According to PBE, HfZrTiN$_{3}$ [No. 156] (biaxial ε$_{∥}$ = -0.5%, (0001) plane) has a mean density of states in a window of roughly ±0.2 eV centred on E$_{F}$ of 0.339 states/eV per atom. At the PBE+D3(BJ) level, Cu$_{2}$Al$_{3}$ [No. 71] (uniaxial [100] strain of -0.8%) shows a mean density of states in a window of roughly ±0.2 eV centred on E$_{F}$ of 0.348 states/eV per atom. According to PBEsol, bcc Mo has a mean density of states in a window of roughly ±0.2 eV centred on E$_{F}$ of 0.631 states/eV per atom and a mean Fermi speed of 7.838 10⁵ m/s. According to PBE, Cu6SnSb [Pmm2] has a mean density of states in a window of roughly ±0.2 eV centred on E$_{F}$ of 0.221 states/eV per atom. At the rev-vdW-DF2 level, AuBiSe$_{2}$ [No. 156] shows a mean density of states in a window of roughly ±0.2 eV centred on E$_{F}$ of 0.273 states/eV per atom and a mean Fermi speed of 4.178 10⁵ m/s. At the r2SCAN level, gamma-TiH [No. 131] (biaxial ε$_{∥}$ = +1.5%, (001) plane) shows a mean density of states in a window of roughly ±0.2 eV centred on E$_{F}$ of 0.493 states/eV per atom and a mean Fermi speed of 2.787 10⁵ m/s. Measurements on W (Im-3m) find a shear modulus of 148 GPa (drawn), a Young's modulus of 407 GPa (bcc, 293 K), a C11 of 523.3 GPa (single crystal, 300 K, adiabatic) and a C12 of 198 GPa (bcc, single crystal, 298 K). According to PBE, W [Im-3m] has a mean density of states in a window of roughly ±0.2 eV centred on E$_{F}$ of 0.451 states/eV per atom, a mean Fermi speed of 7.950 10⁵ m/s, an arithmetic mean of the Voigt and Reuss shear moduli of 148.7 GPa, a Young's modulus (Voigt–Reuss–Hill average) of 383.8 GPa, a second-order elastic constant C$_{11}$ of 512.0 GPa and a second-order elastic constant C$_{12}$ of 201.3 GPa. According to LDA, a sheet of SnSTe (remark: doubtful) has a mean density of states in a window of roughly ±0.2 eV centred on E$_{F}$ of 0.267 states/eV per atom. At the rev-vdW-DF2 level, RuCuNb$_{2}$ [No. 123] shows a mean density of states in a window of roughly ±0.2 eV centred on E$_{F}$ of 0.788 states/eV per atom and a mean Fermi speed of 3.351 10⁵ m/s. According to PBEsol, CoCuIn$_{2}$ [No. 123] (remark: not the ground state) has a mean density of states in a window of roughly ±0.2 eV centred on E$_{F}$ of 0.399 states/eV per atom, a mean Fermi speed of 5.830 10⁵ m/s, a spin polarization P close to the Fermi level of -15.56 % and a largest atomic spin magnetic moment of 0.689 Bohr magnetons. At the PBE level, HfRuTiN3 [Imm2] (on the lattice of HfZrTiN3) shows a mean density of states in a window of roughly ±0.2 eV centred on E$_{F}$ of 0.308 states/eV per atom. According to PBE, Nb$_{2}$SiC [No. 123] (biaxial ε$_{∥}$ = -1%, (001) plane) has a mean density of states in a window of roughly ±0.2 eV centred on E$_{F}$ of 0.517 states/eV per atom, a mean Fermi speed of 5.756 10⁵ m/s, an E$_{strain}$ of 4.516 meV atom⁻¹ and an average in-plane stress (tensile positive) of -5.194 GPa. According to WC, VMoN2 [R-3m] (on the lattice of ZrMoN2) has a mean density of states in a window of roughly ±0.2 eV centred on E$_{F}$ of 1.010 states/eV per atom, a mean Fermi speed of 2.730 10⁵ m/s, a spin polarization P close to the Fermi level of 46.29 % and a largest atomic spin magnetic moment of 1.464 Bohr magnetons. At the PBE level, SmPtSi$_{3}$ [No. 107] (biaxial ε$_{∥}$ = -1%, (001) plane) shows a mean density of states in a window of roughly ±0.2 eV centred on E$_{F}$ of 1.738 states/eV per atom, a spin polarization P close to the Fermi level of 84.06 %, a largest atomic spin magnetic moment of 5.390 Bohr magnetons, an E$_{strain}$ of 1.890 meV atom⁻¹ and an average in-plane stress (tensile positive) of -1.643 GPa. According to PBEsol, ZrMoCN [P3m1] (-1.5% uniaxial strain along [0001]) has a mean density of states in a window of roughly ±0.2 eV centred on E$_{F}$ of 0.706 states/eV per atom, a mean Fermi speed of 3.151 10⁵ m/s, an E$_{strain}$ of 2.434 meV atom⁻¹ and a σ (uniaxial, tension positive) of -4.459 GPa. According to PBE, CoNiGeSi [No. 4] has a mean density of states in a window of roughly ±0.2 eV centred on E$_{F}$ of 0.445 states/eV per atom. According to RPBE, HfNiGe$_{2}$ [No. 26] (biaxial ε$_{∥}$ = +0.5%, (001) plane) has a mean density of states in a window of roughly ±0.2 eV centred on E$_{F}$ of 0.557 states/eV per atom. At the r2SCAN level, GaAl2N2As [Imm2] shows a mean density of states in a window of roughly ±0.2 eV centred on E$_{F}$ of 0.052 states/eV per atom. According to PBEsol, Au$_{2}$CuIn [No. 123] (biaxial ε$_{∥}$ = +1%, (001) plane) has a mean density of states in a window of roughly ±0.2 eV centred on E$_{F}$ of 0.300 states/eV per atom and a mean Fermi speed of 11.26 10⁵ m/s. At the r2SCAN level, Hf$_{3}$Nb$_{3}$C$_{4}$ [No. 156] (with the lattice vectors of Ti$_{3}$Nb$_{3}$C$_{4}$) shows a mean density of states in a window of roughly ±0.2 eV centred on E$_{F}$ of 0.484 states/eV per atom. At the PBEsol level, Ni$_{2}$GaSb [No. 31] shows a mean density of states in a window of roughly ±0.2 eV centred on E$_{F}$ of 0.316 states/eV per atom. According to PBE, TiRu [No. 187] has a mean density of states in a window of roughly ±0.2 eV centred on E$_{F}$ of 0.973 states/eV per atom and a mean Fermi speed of 3.815 10⁵ m/s. At the PBEsol level, PtGeO$_{2}$ [No. 166] shows a mean density of states in a window of roughly ±0.2 eV centred on E$_{F}$ of 0.422 states/eV per atom, a mean Fermi speed of 4.353 10⁵ m/s, a direction-averaged Drude plasma frequency of 4.545 eV, a bare in-plane plasma frequency ω$_{p}$,ab of 4.991 eV, a Drude ħω_p (c-axis component) of 3.488 eV and a directionally averaged resistivity–mean free path product of 12.65 10⁻¹⁶ Ω m². According to BLYP, Ti$_{3}$WIrCu$_{5}$ [No. 38] has a mean density of states in a window of roughly ±0.2 eV centred on E$_{F}$ of 0.869 states/eV per atom. According to LDA, MoSnS3Se [P3m1] (remark: doubtful) has a mean density of states in a window of roughly ±0.2 eV centred on E$_{F}$ of 0.186 states/eV per atom. At the PBE level, TiCoPtAl [Pmmm] (-2.4% biaxial strain in the (001) plane) shows a mean density of states in a window of roughly ±0.2 eV centred on E$_{F}$ of 0.776 states/eV per atom, a mean Fermi speed of 3.109 10⁵ m/s, a spin polarization P close to the Fermi level of 19.64 %, a largest atomic spin magnetic moment of 0.826 Bohr magnetons, an E$_{strain}$ of 16.56 meV atom⁻¹ and an average in-plane stress (tensile positive) of -7.554 GPa. At the rSCAN level, L12 TaCo$_{3}$ shows a mean density of states in a window of roughly ±0.2 eV centred on E$_{F}$ of 0.689 states/eV per atom and a mean Fermi speed of 3.108 10⁵ m/s. At the PBE level, PdPtNi2O4 [C2/m] (-1.2% biaxial strain in the (100) plane) shows a mean density of states in a window of roughly ±0.2 eV centred on E$_{F}$ of 0.658 states/eV per atom. According to r2SCAN, Th$_{2}$SbN$_{2}$ [No. 139] (biaxial ε$_{∥}$ = -1%, (001) plane) has a mean density of states in a window of roughly ±0.2 eV centred on E$_{F}$ of 0.178 states/eV per atom, an E$_{strain}$ of 2.824 meV atom⁻¹ and an average in-plane stress (tensile positive) of -2.008 GPa. According to LDA, VTaSe$_{4}$ [No. 187] has a mean density of states in a window of roughly ±0.2 eV centred on E$_{F}$ of 0.756 states/eV per atom, a spin polarization P close to the Fermi level of -12.94 % and a largest atomic spin magnetic moment of 0.646 Bohr magnetons. According to vdW-DF-cx, HfZrN [Cmmm] (-2% uniaxial strain along [010]) has a mean density of states in a window of roughly ±0.2 eV centred on E$_{F}$ of 0.465 states/eV per atom, an E$_{strain}$ of 6.303 meV atom⁻¹ and a σ (uniaxial, tension positive) of -6.577 GPa. According to SCAN, MoCu [No. 129] has a mean density of states in a window of roughly ±0.2 eV centred on E$_{F}$ of 0.514 states/eV per atom and a mean Fermi speed of 4.409 10⁵ m/s.